Relaxed structures from a DFT study of the reaction Si3H8* → SiH3SiH2* + SiH3* on Si-terminated tetragonal WSi2(112) precovered with 9.6 CO per nm²

They can include metastable forms and reference structures, such as a clean host or a free molecule. Learned potentials proposed many of the starting structures, and made any amorphous part.

A slab (C12O12Si60W24), relaxed in rev-vdW-DF2 with the first 48 atoms held:
108
Lattice="12.8777 0 0 -3.2607 9.6582 0 0 0 27.5" pbc="T T F"
Si 3.079 3.092 6
Si 9.518 3.092 6
Si -0.154 6.311 6
Si 6.285 6.311 6
Si 3.051 9.531 6
Si 9.49 9.531 6
Si 5.51 2.3 6.67
Si 11.949 2.3 6.67
Si 2.276 5.519 6.67
Si 8.715 5.519 6.67
Si -0.957 8.739 6.67
Si 5.482 8.739 6.67
W 1.479 1.485 7.322
W 7.918 1.485 7.322
W 4.685 4.705 7.322
W 11.124 4.705 7.322
W 1.451 7.924 7.322
W 7.89 7.924 7.322
Si 3.887 0.671 7.973
Si 10.326 0.671 7.973
Si 0.654 3.89 7.973
Si 7.093 3.89 7.973
Si 3.86 7.109 7.973
Si 10.299 7.109 7.973
Si 3.085 3.098 8.643
Si 9.524 3.098 8.643
Si -0.148 6.317 8.643
Si 6.29 6.317 8.643
Si 3.057 9.537 8.643
Si 9.496 9.537 8.643
W 5.493 2.283 9.294
W 11.932 2.283 9.294
W 2.26 5.503 9.294
W 8.699 5.503 9.294
W -0.973 8.722 9.294
W 5.465 8.722 9.294
Si 1.462 1.468 9.946
Si 7.901 1.468 9.946
Si 4.668 4.688 9.946
Si 11.107 4.688 9.946
Si 1.435 7.907 9.946
Si 7.874 7.907 9.946
Si 3.893 0.676 10.616
Si 10.332 0.676 10.616
Si 0.66 3.896 10.616
Si 7.099 3.896 10.616
Si 3.866 7.115 10.616
Si 10.304 7.115 10.616
W 3.043 3.097 11.303
W 9.504 3.113 11.298
W -0.153 6.329 11.346
W 6.262 6.269 11.31
W 9.524 9.506 11.277
W 3.055 9.559 11.342
Si 11.927 2.291 11.91
Si 5.412 2.384 11.869
Si 8.714 5.498 11.905
Si 2.218 5.505 11.966
Si -0.962 8.724 11.955
Si 5.45 8.665 12.077
Si 8.143 1.418 12.492
Si 1.447 1.506 12.619
Si 4.612 4.659 12.699
Si 7.864 7.889 12.689
Si 1.534 8.059 12.683
Si 11.102 4.705 12.765
W 10.457 0.653 13.13
W 3.866 0.792 13.264
W 0.592 3.829 13.251
W 7.122 3.894 13.323
W 10.298 7.093 13.273
W 3.838 7.052 13.357
Si 6.269 1.195 13.823
Si 9.496 9.429 13.805
Si 2.984 3.204 13.938
Si 9.493 3.153 13.934
Si 6.131 6.242 13.889
Si -0.202 7.253 14.142
Si 1.783 5.832 14.467
Si 8.573 5.738 14.569
Si -0.601 2.035 14.682
Si 1.947 0.342 14.943
Si 4.121 9.055 14.907
C 10.445 1.949 15.014
C -0.272 4.348 14.973
C 4.212 1.275 15.184
C 6.428 3.783 15.206
C 7.212 6.884 15.184
C 4.159 6.627 15.279
C 10.299 7.223 15.26
Si 6.423 9.434 15.298
C 2.539 4.493 15.713
C -0.212 8.502 15.7
O 7.199 8.028 15.923
O -0.737 4.703 15.999
C 0.755 1.506 16.073
O 9.981 1.206 16.165
C 9.125 4.85 16.226
O 4.411 1.499 16.321
O 6.088 3.753 16.315
O 4.379 6.404 16.414
O 10.293 7.354 16.43
O 0.469 8.412 16.68
C 3.441 9.113 16.68
O 2.501 4.072 16.807
O 9.17 4.343 17.245
O 0.724 1.661 17.255
O 3.255 9.303 17.791
